Computed values

Within PET-OMat-S (machine-learned potential), L12 AlCo3 is found to have a volume per atom of 11.4 Å^3/atom.